Cr3TaCN3 (P3m1), +1.6% uniaxial strain along [0001], other dimensions held by DFT-PBEsol → average nearest-neighbor distance 2.049 Å, shortest center-to-vertex distance in the N coordination polyhedron 2.023 Å, distance from N to its farthest first-shell neighbor 2.203 Å
FePt2Ni intermetallic (P4/mmm, No. 123) by rSCAN → magnetic moment per atom 1.3 Bohr magnetons per atom
ordered Cs0.5Na0.5Cl (Cmcm, No. 63) by PET-MAD-S 1.6 (machine-learned potential) → enthalpy of formation -2.2 eV atom⁻¹
CdCl2-type MgCl2 by DFT-HSE06 → theoretical Eg (direct) 6.993 eV; vs measured: band gap 9.2 eV